Calculated properties

1. GaAs in F-43m, primary As recoil, struck atom bonded to 4 Ga, 14.3 eV transferred, single event, 144 atoms per cell, 0 K, initial momentum along [1 0.08 0.09], 55° off the direction to a bonded atom, Ga lying 4.5 Å downrange at a lateral offset of 1.5 Å: PBEsol on r²SCAN geometries (remark: not checked against measurements) trajectory's peak potential energy above that of the defect-free crystal 10.93 eV
2. Si in Fd-3m, primary Si recoil, struck atom bonded to 4 Si, 24.8 eV transferred, single event, 144 atoms per cell, 0 K, initial momentum along [0.33 0.32 1], 30° off the direction to a bonded atom, Si lying 2.0 Å downrange at a lateral offset of 1.2 Å: RPBE on r²SCAN geometries (remark: not checked against measurements) trajectory's peak potential energy above that of the defect-free crystal 19.43 eV
3. SiC in P63mc, primary Si recoil, 4H polytype, PKA on one of the inequivalent sites with 4 C nearest neighbors, 192-atom supercell at 0 K, recoil along [1 -0.01 -0.99 -0.23], 4° from the direction to a bonded neighbor, impact parameter 0.1 Å with the C atom 1.9 Å ahead, single trajectory at a PKA energy of 20.6 eV: r²SCAN molecular dynamics E_pot(t = 3.78 fs) − E_pot(perfect crystal) 3.78 eV, E_pot(t = 5.7 fs) − E_pot(perfect crystal) 7.96 eV, E_pot(t = 7.75 fs) − E_pot(perfect crystal) 8.97 eV, E_pot(t = 11.5 fs) − E_pot(perfect crystal) 7.94 eV, E_pot(t = 16.66 fs) − E_pot(perfect crystal) 11.83 eV, E_pot(t = 25.39 fs) − E_pot(perfect crystal) 16.37 eV
4. MgO in Fm-3m, primary Mg recoil, single 67.5 eV recoil event, 6 O nearest neighbours, 184-atom supercell at 0 K, initial velocity ~3° from [111] and 52° from the vector to one of those neighbours, aimed to miss the O atom 3.6 Å ahead by 0.2 Å: r²SCAN molecular dynamics E_pot(t = 34.33 fs) − E_pot(perfect crystal) 35.30 eV, E_pot(t = 50.86 fs) − E_pot(perfect crystal) 45.35 eV, E_pot(t = 77.13 fs) − E_pot(perfect crystal) 41.54 eV, E_pot(t = 114.33 fs) − E_pot(perfect crystal) 27.47 eV, E_pot(t = 171.17 fs) − E_pot(perfect crystal) 26.89 eV, E_pot(t = 256.66 fs) − E_pot(perfect crystal) 23.51 eV
5. HfO2, primary O recoil, monoclinic baddeleyite structure, axes a < b < c, β = 99°, bonded to 4 Hf, 192-atom cell at 0 K, kicked along [1 0.07 0.37], 61° from pointing at a bonded neighbour, on a line that passes 0.9 Å from the O atom 2.8 Å ahead, one trajectory after a recoil of 27.1 eV: DFT-r2SCAN (remark: not checked against measurements) trajectory's peak potential energy above that of the defect-free crystal 20.52 eV
6. C in Fd-3m, recoiling C atom, bonded to 4 C, 184-atom cell at 0 K, kicked along [-1 -0.52 -0.09], 43° from pointing at a bonded neighbour, on a line that passes 0.8 Å from the C atom 2.4 Å ahead, one trajectory after a recoil of 39.1 eV: HSE06 on r²SCAN geometries (remark: not checked against measurements) trajectory's peak potential energy above that of the defect-free crystal 34.48 eV
7. AlN in P63mc, primary N recoil, wurtzite lattice, 4 Al nearest neighbours, simulation cell of 192 atoms at 0 K, initial velocity at roughly 3° to [0001] and 69° to the direction towards a bonded neighbour, along a line passing 0.2 Å from the Al atom 3.1 Å in front, a single 74 eV recoil event: r²SCAN molecular dynamics E_pot(t = 25.91 fs) − E_pot(perfect crystal) 44.59 eV, E_pot(t = 38.98 fs) − E_pot(perfect crystal) 47.09 eV, E_pot(t = 60.11 fs) − E_pot(perfect crystal) 53.14 eV, E_pot(t = 86.79 fs) − E_pot(perfect crystal) 45.86 eV, E_pot(t = 131.58 fs) − E_pot(perfect crystal) 41.19 eV, E_pot(t = 195.49 fs) − E_pot(perfect crystal) 37.24 eV
8. SiO2, primary Si recoil, alpha-quartz phase, 4 bonds to oxygen, simulation cell of 180 atoms at 0 K, initial velocity roughly 3° from straight at a bond partner, 3° from head-on to a bonded neighbour and 109° from c, O atom 1.6 Å forward along the launch line and 0.1 Å off it, one run with recoil energy 29.7 eV: r²SCAN molecular dynamics E_pot(t = 3.94 fs) − E_pot(perfect crystal) 11.97 eV, E_pot(t = 5.61 fs) − E_pot(perfect crystal) 13.44 eV, E_pot(t = 7.39 fs) − E_pot(perfect crystal) 10.46 eV, E_pot(t = 11.34 fs) − E_pot(perfect crystal) 11.15 eV, E_pot(t = 16.8 fs) − E_pot(perfect crystal) 12.35 eV, E_pot(t = 24.62 fs) − E_pot(perfect crystal) 15.66 eV
9. SiGe in F-43m, primary Si recoil, 11.9 eV PKA bonded to 4 Ge, 144-atom supercell, 0 K, recoil along [0.27 -0.77 1], 48° from the direction to a bonded neighbor, impact parameter 1.0 Å relative to the Si atom 3.8 Å ahead, single trajectory: HSE06 on r²SCAN geometries (remark: not checked against measurements) trajectory's peak potential energy above that of the defect-free crystal 10.30 eV
10. Ge in Fd-3m, primary Ge recoil, single 11.9 eV recoil event, 4 Ge nearest neighbours, 144-atom supercell at 0 K, initial velocity ~3° from [111] and 3° from the vector to one of those neighbours, aimed to miss the Ge atom 2.5 Å ahead by 0.1 Å: HSE06 on r²SCAN geometries (remark: not checked against measurements) trajectory's peak potential energy above that of the defect-free crystal 9.70 eV
11. Si3N4, primary N recoil, β-Si3N4 type, PKA site: off 3-fold axes, CN = 3 (Si), cell: 182 atoms, 0 K, PKA direction: [-0.17 0.03 0.14 1], angle to a PKA→neighbor bond vector = 56°, impact parameter b = 1.4 Å for Si at 1.0 Å along the recoil direction, E_PKA = 20.6 eV, one trajectory: r²SCAN molecular dynamics E_pot(t = 2.67 fs) − E_pot(perfect crystal) 2.09 eV, E_pot(t = 4.02 fs) − E_pot(perfect crystal) 3.84 eV, E_pot(t = 5.41 fs) − E_pot(perfect crystal) 5.42 eV, E_pot(t = 7.64 fs) − E_pot(perfect crystal) 7.30 eV, E_pot(t = 11.77 fs) − E_pot(perfect crystal) 10.08 eV, E_pot(t = 17.56 fs) − E_pot(perfect crystal) 11.05 eV
12. Al2O3, primary Al recoil, corundum phase, site bonded to 6 oxygen atoms, 190-atom box at 0 K, one simulation with 39.1 eV transferred to the atom, knock-on in the [0.57 0.43 -1 -0.31] direction, 3° from head-on with a bonded neighbor, initial line of flight missing the oxygen atom 1.9 Å ahead by 0.1 Å: r²SCAN molecular dynamics E_pot(t = 3.37 fs) − E_pot(perfect crystal) 6.53 eV, E_pot(t = 4.73 fs) − E_pot(perfect crystal) 14.55 eV, E_pot(t = 7.75 fs) − E_pot(perfect crystal) 12.55 eV, E_pot(t = 10.98 fs) − E_pot(perfect crystal) 13.53 eV, E_pot(t = 15.8 fs) − E_pot(perfect crystal) 21.20 eV, E_pot(t = 24.09 fs) − E_pot(perfect crystal) 20.16 eV